MnAl (Pm-3m), +2% biaxial strain in the (111) plane, other dimensions held / SevenNet-l3i5 (machine-learned potential) / lowest zone-center optical phonon frequency (negative if imaginary): 279.4 cm⁻¹